| compound | system | theory | remark | lg(k/s⁻¹), adsorbed state → TS, at 400 °C | lg(k/s⁻¹), adsorbed state → TS, at 600 °C | lg(k/s⁻¹), adsorbed state → TS, at 800 °C | lg(k/s⁻¹), adsorbed state → TS, at 1000 °C |
|---|---|---|---|---|---|---|---|
| bare silicon (001) wafer surface, 2×1 reconstructed | reaction GeH3C4H9(g) → GeH2C4H9* + H* (dissociative adsorption) at the two atoms of one dimer (bare Si and bare Si), slab model with a 2.36 nm² lateral cell | transition-state theory on HSE06-D3(BJ)//r2SCAN+rVV10 | r2SCAN+rVV10 missed its lab check on barriers | 9.9 | 10.5 | 10.8 | 11.0 |